Simulation summary

cubic Sc2O3 (Ia-3), interstitial Zn / DD-RSH-CAM (remark: a lower state may be missing; this method missed its lab check) / highest thermodynamically stable charge state 2 e / lowest value of q among the stable charge states -2 e
atomic N adsorbed on hydroxylated monoclinic HfO2(-111), with 2.3 terminal OH, 2.3 bridging OH and 2.3 H2O per nm², adsorbate density 0.76 nm^-2 / HSE06-D3//r2SCAN+rVV10 (remark: not checked against measurements; at best metastable, as a reacted form is lower in r2SCAN+rVV10; a bond of the surface opens) / energy of adsorption, negative when adsorption is favorable -1.58 eV / adsorption energy relative to ½ N2 3.33 eV
one extra La atom in 7% F fluorosilicate glass (SiOF), electron chemical potential at midgap / r2SCAN+rVV10 on r2SCAN geometries (remark: not checked against measurements; the glass is a bond-switching model) / lowest-energy charge state 1 e
free-standing (011) slab of polar orthorhombic (Pca21) ZrO2 with 8 cation layers, c as the polar axis, uptake of 2 H2O per surface plus transfer of 1 H⁺ from the positive to the negative surface, cell area 38 Å² / r2SCAN+rVV10 (remark: not checked against measurements; sensitive to the arrangement of H) / vacuum-level shift on going from the negatively to the positively polarised face 1.12 eV